{"compound": "pristine NiSi(010) in the Pnma setting with b as the smallest lattice parameter", "system": "C atom (bonded to 3 H and Si; one of 3 alike) of intact adsorbed SiMe3(OMe), 0.89 nm⁻² coverage", "method": "PBEsol ΔSCF on r2SCAN+rVV10 geometries", "remark": "its lab check passed, but had no case like this; the thin slab distorts; the surface is metastable, as it has a lower form", "core-level C 1s binding energy (from the Fermi level, calibrated to one measured line) [eV]": 284.54}
{"compound": "HfSiO4", "space_group": "I41/amd", "system": "P on Si's site, charge -2, spin 1/2, about C1 symmetry, nucleus: O with 1 P at 1.68 Å and 2 Hf at 2.09 to 2.19 Å, 1.68 Å from the atom with the most spin", "method": "r2SCAN on HSE06 geometries", "remark": "this charge is never the stable one", "quadrupole coupling eQVzz/h of ¹⁷O [MHz]": -3.01, "net spin on the atom (in its Voronoi cell) [electrons]": 0.110}
{"compound": "silver (Ag)", "space_group": "Fm-3m, no. 225", "system": "free-standing (110) slab, 0.73 nm thick,, conduction along [001] at 300 K, 5 atomic planes thick", "method": "RPBE on rescaled r2SCAN geometries", "remark": "not checked against measurements", "ballistic conductance per width (Fermi level shifted by -0.2 eV) [G₀/nm]": 6.82, "ballistic conductance per width (Fermi level shifted by -0.1 eV) [G₀/nm]": 7.03, "ballistic conductance per width (Fermi level shifted by +0.1 eV) [G₀/nm]": 7.37, "ballistic conductance per width (Fermi level shifted by +0.2 eV) [G₀/nm]": 7.51}
{"compound": "clean (110) surface of Mo", "system": "reaction Me* → CH2* + H* (ligand's decomposition on a metal; following CH4 → Me* + H), periodic surface cell, 1.12 nm²", "method": "r2SCAN+rVV10", "remark": "not checked against measurements", "reaction energy [eV]": -0.21, "reaction energy (to the product, at the best site found) [eV]": -0.35}
{"compound": "the reactant complex of the gas-phase ligand exchange GeCl4 + Al(C2H5)3 → GeCl3CH2CH3 + Al(C2H5)2Cl", "system": "singlet", "method": "PW6B95-D3(BJ)//ωB97X-D3(BJ)", "remark": "not checked against measurements", "enthalpy at 298 K relative to the separated reactants [kJ/mol]": -27.8}
{"compound": "gas-phase dissociative ionization e⁻ + Sn(tBu)(NMe2)3 → Sn(tBu)(NMe2)2 + NMe2⁺ + 2 e⁻", "method": "PBE0-D3(BJ)//ωB97X-D3(BJ)", "remark": "not checked against measurements; a ground state's spin is unsure; the ion is taken intact, though it has a lower isomer", "thermochemical threshold energy at 0 K [eV]": 10.97}
{"compound": "reaction Cu(dmap)2(g) + H2(g) → Cu(s) + 2 Hdmap(g)", "system": "Hdmap: 1-dimethylamino-2-propanol, dmap: 1-dimethylamino-2-propoxide", "method": "rev-vdW-DF2", "remark": "this method missed its lab check, putting depositions too far uphill", "electronic reaction energy [eV]": -1.51, "reaction free energy with each gas at 1 bar (200 °C) [eV]": -1.64, "reaction free energy with each gas at 1 bar (300 °C) [eV]": -1.71, "reaction free energy with each gas at 1 bar (400 °C) [eV]": -1.77}
{"compound": "amorphous Si3N4 with 4.3×10¹⁴ cm⁻² NH2 and 4.3×10¹⁴ cm⁻² NH", "system": "reaction Mo(NtBu)2(NMe2)2 → MoC12H30N4* (in which the surface's N-Si bond parts; Mo(NtBu)2(NMe2)2 = bis(tert-butylimido)bis(dimethylamido)molybdenum), 10 Pa gas pressure, 2.33 nm² cell", "method": "transition-state theory on optB88-vdW//r2SCAN+rVV10", "remark": "r2SCAN+rVV10 missed its lab check on sticking probabilities; its edge-sharing tetrahedra may be unusually reactive; one patch of a glass that a learned potential made; the slab has a lower form; with estimated vibrations", "log10 of the rate constant of the reaction from the adsorbed state in s⁻¹ (250 °C)": -3.2}
{"compound": "Ru", "space_group": "P63/mmc", "system": "Zn on Ru's site at the I1 stacking fault on (0001)", "method": "RPBE on r2SCAN geometries", "remark": "not checked against measurements; the reference site may not be converged", "segregation energy (on the site nearest the fault plane, negative if bound) [eV]": -0.297}
{"compound": "amorphous Ga-Zn oxide (Ga:Zn = 5:1)", "system": "O atom (bonded to 1 Ga and 3 Zn; 3.81 Å from the defect) at interstitial H (charge -1; as H on metal; nearest metals Ga at 1.6 Å, Ga at 2.4 Å, Ga at 2.9 Å, Ga at 3.0 Å and Zn at 3.1 Å)", "method": "LAK on r2SCAN geometries", "remark": "such values missed their lab check; a learned potential made the glass; usually not the lowest form at this charge", "quadrupole coupling C_Q of ¹⁷O [MHz]": 2.79}
{"compound": "dissociative attachment process e + NbO2(OH) → O + NbO(OH)⁻ in the gas phase", "method": "r2SCAN-D4//ωB97X-D3(BJ)", "remark": "not checked against measurements; a ground state's spin is unsure", "thermochemical threshold energy at 0 K [eV]": 5.79}
{"compound": "perovskite SrTiO3 with 1 Sr replaced by La and 1 Ti by Al in a supercell of 4 formula units", "system": "most stable configuration found, (001)-oriented film, 0% in-plane biaxial strain, P1 symmetry", "method": "GGA-PBEsol", "remark": "not checked against measurements; for one orientation of the dopants", "lowest zone-center optical phonon (20-atom cell, no LO-TO splitting) [cm-1]": 50, "highest zone-center optical phonon (20-atom cell, no LO-TO splitting) [cm-1]": 808}
{"compound": "bare a-HfO2", "system": "etch step *HfBr + HBr(g) → *HfBr-Br + H (on 1 O) (HBr splitting its H-Br bond; once the site has reacted with 1 HBr), 1.19 nm^2 surface supercell", "method": "ωB97M-V//r2SCAN+rVV10", "remark": "not checked against measurements; one patch of a glass that a learned potential made", "adsorption energy before reaction (negative if bound) [eV]": -0.68}
{"compound": "the gas-phase dissociative ionization e⁻ + SiMe3(vinyl) → SiMe3 + C2H3⁺ + 2 e⁻", "method": "PBE0-D3(BJ)//ωB97X-D3(BJ)", "remark": "not checked against measurements", "thermochemical threshold energy at 0 K [eV]": 12.82}
{"compound": "amorphous In-Zn mixed oxide with a molar In-to-Zn ratio of 5:1", "system": "In atom (bonded to 5 O at 2.01 to 2.20 Å), defect-free, melt-quenched sample 1", "method": "HSE06 on r2SCAN geometries", "remark": "such values missed their lab check, which had only other elements; a learned potential made the glass", "quadrupole coupling C_Q of ¹¹⁵In [MHz]": -202}
{"compound": "amorphous In-Ga-Zn-O (In:Ga:Zn = 1:2:1)", "system": "In atom (bonded to 5 O; 3.67 Å from the defect) at interstitial H (charge -1; as H on metal; nearest metals Ga at 1.6 Å, Ga at 2.4 Å, Ga at 2.7 Å, Ga at 2.8 Å and Zn at 3.4 Å)", "method": "LAK on r2SCAN geometries", "remark": "such values missed their lab check, which had only other elements; a learned potential made the glass; usually not the lowest form at this charge", "quadrupole coupling C_Q of ¹¹⁵In [MHz]": 86}
{"compound": "quartz (silica)", "space_group": "P3221, no. 154", "system": "silicon-site magnesium (Mg_Si), overall spin moment 1 μB when the defect charge is -1, 0 μB when it is -2", "method": "HSE", "transition level above valence band (-1/-2) [eV]": 3.02, "transition level below conduction band (-1/-2) [eV]": 4.80}
{"compound": "corundum (aluminum oxide)", "system": "aluminum-site lithium (Li_Al), defects of charge -2, no scattering by free electrons or holes, mean over crystal directions", "method": "HSE06 (partly with r2SCAN force constants) + T-matrix and Boltzmann transport", "remark": "the same calculation in r2SCAN missed its lab check on dopants that give free carriers; the defect's scattering is probably a little low", "threshold defect concentration (lowering the lattice thermal conductivity at 300 K by 10%) [cm⁻³]": 9.5e+19}
{"compound": "gas-phase dissociation OPh → Ph + O", "system": "parent molecule: phenoxyl radical", "method": "B2GP-PLYP-D3(BJ)//ωB97X-D3(BJ)", "remark": "not checked against measurements; spin-contaminated", "bond dissociation energy at 0 K [eV]": 5.21}
{"compound": "Ba2Pd", "space_group": "Pnma, no. 62", "system": "r²SCAN meta-GGA geometry, axes labelled c, a, b from longest to shortest", "method": "r2SCAN + Boltzmann transport with a constant mean free path", "remark": "this method missed its lab check; so anisotropic that a polycrystal's value can lie far from the mean", "ordinary weak-field Hall coefficient at 295 K (negative if electron-like) (field along a) [×10⁻¹⁰ m³/C]": 8.29, "ordinary weak-field Hall coefficient at 295 K (negative if electron-like) (field along b) [×10⁻¹⁰ m³/C]": 7.93, "ordinary weak-field Hall coefficient at 295 K (negative if electron-like) (field along c) [×10⁻¹⁰ m³/C]": 2.71, "ordinary weak-field Hall coefficient at 295 K (negative if electron-like) (averaged over directions) [×10⁻¹⁰ m³/C]": 6.31}
{"compound": "reaction TiBr4(g) + 1/2 Si2Cl6(g) + 7/2 H2(g) → TiSi(s) + 4 HBr(g) + 3 HCl(g)", "method": "ωB97M(2) with measured sublimation enthalpies and rev-vdW-DF2's formation energy of the solid", "remark": "the same calculation in ωB97M-V missed its lab check", "reaction enthalpy at 298 K [eV]": 4.93}
{"compound": "PtSi deposition on the Si-terminated (011) face of PtSi (indexed with b < a < c) by thermal ALD with successive exposures to PtF6, Si2Cl6 and H2", "system": "doses: 10 Pa for 2 s then 100 Pa for 10 s then 100 Pa for 10 s, with 5 s purges", "method": "a mean-field microkinetic model on optB88-vdW//rev-vdW-DF2 (worse than guessing on published processes)", "remark": "this model missed its lab check; saturation is unsure, as dense layers rebuild the surface; no growth of PtSi; that may be false, as this functional puts deposition too far uphill; a gap in growth may be false, as a full layer can jam in the model", "net Pt growth per cycle (200 °C) [atoms/nm²]": 0.00, "net Si growth per cycle (200 °C) [atoms/nm²]": 0.00}
{"compound": "gas-phase reaction AlCl3(PH3) → AlCl3 + PH3", "method": "a collision-limit estimate on ωB97M(2)//PBE0-D3(BJ)", "remark": "not checked against measurements", "log10 of an upper bound on the high-pressure rate constant in s⁻¹ (200 °C)": 8.9, "log10 of an upper bound on the high-pressure rate constant in s⁻¹ (300 °C)": 10.3, "log10 of an upper bound on the high-pressure rate constant in s⁻¹ (400 °C)": 11.3}
{"compound": "gaseous InH3(NHMe2)", "method": "PBE0-D3(BJ)", "dipole moment [D]": 4.56, "HOMO energy [eV]": -7.28, "calculated HOMO-LUMO gap [eV]": 6.72, "zero-point energy [kJ/mol]": 297.0, "standard entropy at 298 K [J/(mol K)]": 363, "harmonic wavenumber of the strongest infrared band [cm-1]": 1749}